Calculated properties

CoTiSi [P31m, #157] by DFT (PBE) -> unit-cell parameter a 6.024 Å, lattice parameter c 3.714 Å